compound & method & remark & activation barrier from the adsorbed reactant [eV] \\
\hline
CH$_3$CHC(O)CHCCHC(ads) → CH$_2$CHC(O)CHCCHC(ads) + H(ads) on the Ru(0001) surface & rev-vdW-DF2 & this method missed its lab check & 0.33 \\